First-principles data

| Formula | Symmetry | Functional | Largest Mo–ligand distance in the first coordination shell [Å] |
|---|---|---|---|
| WMoSe4 | Pmmn | PBE+D3(BJ) | 2.534 |